DFT results

HfNbAlC in P-3m1, Hf_{Nb}^0 center, 32-atom simulation cell, with respect to the elemental phases; r²SCAN; defect formation enthalpy ΔH_f: -0.43 eV
MgHg2 in C2/m, (001) surface, 20.3 Å thick film; GGA-PBE; density of states N(E) averaged over approximately E_F ± 0.2 eV: 0.362 states/eV per atom
δ-MoN in P63mc, V_{N}^0 center (site 1 of 2), 32-atom cell, N-rich growth conditions; MACE-MPA-0 (machine-learned potential); defect formation enthalpy ΔH_f: 1.30 eV
K2O6BrCl in R3m, V_{Cl}^0 center, 70 atoms per supercell; HSEsol (remark: doubtful); theoretical maximum gap around the Fermi energy: 3.380 eV